Simulation summary

Crystal & Space group & Case & Theory & Remark & Result & experimental value \\
\hline
amorphous silicon oxycarbide with 9% C and no H (modelled as Si42C10O64) & - & one H2O molecule, at one cell's lowest site, centred 2.31 Å from the nearest atom of the undisturbed glass, closest contact H to O 1.82 Å & rev-vdW-DF2 on r2SCAN+rVV10 geometries & not checked against measurements; the glass is a bond-switching model; for the intact gas, which may also react with the glass & solution energy (from the free gas, negative if bound) -0.74 eV & - \\
single Ta adatom on 4H-SiC(0001), with one H on each top Si atom & - & including reactive configurations with the surface & DFT (PBEsol) & the same calculation in r2SCAN+rVV10 missed its lab check; it reacts with the surface, and a lower structure may well be missing & binding energy against the free atom (positive if bound) 4.57 eV & - \\
initially bare amorphous Al2O3, after replacing 0.9 O per nm² by 2 F each & - & reaction O(surface) + F2(g) → 2 F(surface) + 1/2 O2(g), 1.11 nm² cell & rev-vdW-DF2//r2SCAN+rVV10 & not checked against measurements; a rebuilt layer, which a real surface needn't reach; one patch of a glass that a learned potential made; the slab may be too thin & mean reaction energy (from zero up to this coverage) -5.90 eV & - \\
HfSiO$_4$/Si(001) stack & - & Si atom (bonded to 2 O at 1.62 to 1.68 Å and 2 Si at 2.37 to 2.40 Å; 0.4 Å into the Si from the interface) in a stack & PBEsol ΔSCF on HSE06 geometries & atoms' shifts narrowly missed their lab check; one small model of the interface; the frozen core made Si's shifts 12% too large in test molecules & core-level Si 2p binding-energy shift (relative to the mean line inside the Si) 1.46 eV; initial-state part of the Si 2p shift (relative to the mean line inside the Si) 0.86 eV; final-state (screening) part of the Si 2p shift (relative to the mean line inside the Si) 0.60 eV & - \\
SiBr3I adsorbed on Si-terminated ZrSi2(021) (axes c < a < b) & - & - & r2SCAN+rVV10//rev-vdW-DF2 & the same calculation in rev-vdW-DF2 missed its lab check on binding energies & harmonic free energy of adsorption at 10 Pa (200 °C) 0.64 eV; harmonic free energy of adsorption at 10 Pa (300 °C) 0.90 eV; harmonic free energy of adsorption at 10 Pa (400 °C) 1.16 eV & - \\
electron-induced loss of a singly charged oxygen cation from gas-phase SeOCl leaving neutral SeCl and 2 free electrons & - & - & CCSD(T)//ωB97X-D3(BJ) & not checked against measurements & thermochemical threshold energy at 0 K 17.43 eV & - \\
a free-standing (110) film of 2 cation layers cut from tetragonal (P42/nmc) HfO2 & - & indexed on a 3.6 × 3.6 × 5.2 Å cell, with 2 H2O taken up on each face per 26 Å² cell & r2SCAN on r2SCAN+rVV10 geometries & not checked against measurements; sensitive to the arrangement of H & magnitude of the difference between its faces' vacuum levels 0.01 eV & - \\
a-Al$_2$O$_3$ on monolayer WSe$_2$ & - & mean line of the regular O atoms inside the amorphous Al2O3 in a stack & r2SCAN ΔSCF on HSE06+D3(BJ) geometries & one small model of the interface & core-level O 1s binding energy (from the valence band maximum of monolayer WSe2, calibrated to one measured line) 531.01 eV & - \\
fluorinated β-Ga$_2$O$_3$(010) with 11.6 F/nm² & - & reaction Ga(hfac)* + F* + Hhfac(g) → Ga(hfac)2* + HF(g) at a top Ga atom (originally bonded to 3 F and 2 O), simulation cell with a 1.37 nm² cross-section parallel to the surface & HSE06-D3(BJ)//r2SCAN+rVV10 & not checked against measurements; a state may be metastable; the surface is metastable, as it has a lower form & reaction energy of the ligand's uptake 0.57 eV & - \\
TiSi (titanium monosilicide) & Pnma & H$_\text{i}$ diffusion, highest-lying saddle-point configuration for hydrogen migration in the [010] direction, with 1 Si and 2 Ti beside the migrating atom & DFT (r2SCAN) & rough, from a coarse k-mesh & relaxation volume 2.7 Å³ & - \\
diamond cubic elemental silicon & Fd$\bar{3}$m & Nb$_\text{Si}$ defect, spin magnetic moments of 0 and 1 μB in charge states +1 and 0, respectively & HISS & this method missed its lab check & transition level above valence band (+1/0) 0.31 eV; transition level below conduction band (+1/0) 1.11 eV & Si (Fd-3m): defect level below the conduction band = 0.62 eV (for Nb, donor, Nb implanted, junction space-charge techniques) \\
VSi$_2$ (vanadium disilicide) & P6$_2$22 & self-supporting film (orientation (10$\bar{1}$0), thickness 0.74 nm), 11-atomic-layer slab with two Si-terminated surfaces, each cleaved 0.64 Å above the underlying Si layer & DFT (r2SCAN) & - & relaxed interlayer spacing (layers 1 and 2 from the top) 0.532 Å; relaxed interlayer spacing (layers 2 and 3 from the top) 0.627 Å; relaxed interlayer spacing (layers 3 and 4 from the top) 0.640 Å & - \\
transfer of NO from adsorbed Mo(NO) to the Mo(321) surface, leaving a Mo adatom & - & - & r2SCAN+rVV10//rev-vdW-DF2 & this method puts whole depositions too far uphill; a ligand is bound by another atom than usual & reaction energy (each species adsorbed separately) 0.23 eV & - \\
CCCC* → 2 C2* on Al-terminated Al$_3$Ti(110) & - & - & RPBE//rev-vdW-DF2 & not checked against measurements & reaction energy (each species adsorbed separately) 0.03 eV & - \\
isolated slab with 3 metal-atom layers built from bulk Fm-3m ZrO$_2$ in the (110) orientation & - & bare slab, symmetry preserved & one-shot HSE06 on r2SCAN+rVV10 orbitals and geometries & not checked against measurements; keeps its phase only while its symmetry is held; the k-mesh can miss a band edge & electron affinity (from the bulk band edge, mean of both faces) 1.25 eV & - \\
N in place of one Si atom 0.5 Å below the Si/Ti-terminated C54-TiSi2(131) surface & - & axes a < b < c & r2SCAN+rVV10 on rescaled rev-vdW-DF2 geometries & the same calculation in rev-vdW-DF2 missed its lab check on pure metals; metastable, as a structure with a displaced host atom lies lower & substitution energy (N taken from gaseous NH3 minus 3/2 H2, Si returned to solid Si) 1.14 eV; segregation energy (from the like site 4.6 Å deep, negative if this site is favored) -1.60 eV & - \\
Si(001)-(2×1):H surface, apart from the reacting sites & - & reaction Ge2H6(g) → GeH3* + GeH3* (dissociative adsorption) at the two atoms of one dimer (bare Ge and bare Ge), cell cross-section 2.36 nm² parallel to the surface & ωB97M-V//r2SCAN+rVV10 & not checked against measurements & adsorption energy before reaction (negative if bound) -0.58 eV; reaction energy (from the separated reactants to the product) -2.38 eV & - \\
CF$_2$Cl⁻(g) → CFCl(g) + F⁻(g) & - & - & ωB97M-V//ωB97X-D3(BJ) & not checked against measurements & dissociation energy at 0 K 2.66 eV & - \\
amorphous phase of In-Ga-Zn-O with 1:1:2 cation stoichiometry & - & Zn atom (bonded to 4 O at 1.87 to 2.08 Å), quenched sample no. 4, free of defects & r2SCAN with semicore states & such values missed their lab check; a learned potential made the glass & quadrupole coupling C_Q of ⁶⁷Zn -27.8 MHz & - \\
electron-induced loss of a singly charged oxygen cation from gas-phase InO(OH) leaving neutral In(OH) and 2 free electrons & - & - & ωB97M-V//ωB97X-D3(BJ) & not checked against measurements & thermochemical threshold energy at 0 K 16.02 eV & - \\
gaseous Mg(NiPr2)2 & - & - & PBE0-D3(BJ) & - & Mg-N distance (centre to ligand) 1.913 Å; intrinsic atomic orbital charge on the central Mg 1.57 e; Bader charge on the central Mg 1.68 e & - \\
dissociation of adsorbed SiH(CH$_3$)$_2$ into adsorbed Si(CH$_3$)$_2$ and H on W(110) & - & - & harmonic transition-state theory on optB88-vdW//rev-vdW-DF2 & the same calculation in rev-vdW-DF2 missed its lab check on barriers & log10 of the forward rate constant in s⁻¹ (200 °C) 11.7; log10 of the forward rate constant in s⁻¹ (300 °C) 12.0; log10 of the forward rate constant in s⁻¹ (400 °C) 12.2; log10 of the backward rate constant in s⁻¹ (300 °C, per site at unit coverages) 10.4 & - \\
gas-phase dissociative electron attachment e⁻ + MoEtCl → MoEt⁻ + Cl & - & - & r2SCAN-D4//ωB97X-D3(BJ) & not checked against measurements & thermochemical threshold energy at 0 K 4.07 eV & - \\
TiO$_2$ (amorphous) & - & reaction Ti-O + H2O → Ti-OH + H-O of one molecule with one Ti-O bond, mean value for 3 representative bonds & rev-vdW-DF2 on r2SCAN+rVV10 geometries & the same calculation in r2SCAN+rVV10 missed its lab check on reaction energies; a learned potential made the glass; the search is unsure in glasses with a metal; at some sites the attacked bond doesn't fully break & reaction energy (from the free gas and the empty glass, negative if favourable) 0.64 eV & - \\